Simulation summary

- antifluorite Be2C, point defect N_C: r2SCAN with HSE06 band edges transition level above valence band (+1/0) 1.89 eV, transition level below conduction band (+1/0) 0.02 eV
- tetragonal Hf3GeO8 in I-42m, point defect Al_Ge: r2SCAN with HSE06 band edges transition level above valence band (+3/+2) 0.52 eV, transition level below conduction band (+3/+2) 5.87 eV, transition level above valence band (+2/+1) 0.69 eV, transition level below conduction band (+2/+1) 5.69 eV, transition level above valence band (0/-1) 0.89 eV, transition level below conduction band (0/-1) 5.49 eV
- monoclinic BaPd(PO4)2 in C2/m, point defect Ba_i: HSE06 (remark: further charges may be stable) transition level above valence band (+2/+1) 1.34 eV, transition level below conduction band (+2/+1) 1.26 eV, transition level above valence band (+1/0) 2.04 eV, transition level below conduction band (+1/0) 0.56 eV
- tetragonal AgZnVO4 in I-4, point defect H_i: HSE06 transition level above valence band (+1/0) 2.34 eV, transition level below conduction band (+1/0) 1.43 eV
- hexagonal SrCaP2 in P-62m, point defect Ge_P, at (0, 0, 0.19) on a 2e lattice site: r2SCAN+rVV10 with HSE06 band edges transition level above valence band (+1/0) 0.17 eV, transition level below conduction band (+1/0) 0.96 eV, transition level above valence band (0/-1) 0.57 eV, transition level below conduction band (0/-1) 0.56 eV
- monoclinic Rb2NaAl6F21 in C2, point defect Mg_Na: DD-RSH-CAM (remark: further charges may be stable; By its imaginary polar vibration the perfect crystal would distort at 0 K, and these numbers are for the undistorted form) transition level above valence band (+1/-1) 13.51 eV, transition level below conduction band (+1/-1) 1.06 eV
- Ba2BiInS5 in Cmc21, interstitial H: r2SCAN+rVV10 with HSE06 band edges transition level above valence band (+1/-1) 1.69 eV, transition level below conduction band (+1/-1) 0.59 eV
- orthorhombic HgCdS2 in Pmn21, point defect H_i: DD-RSH-CAM transition level above valence band (+1/0) 1.60 eV, transition level below conduction band (+1/0) 0.00 eV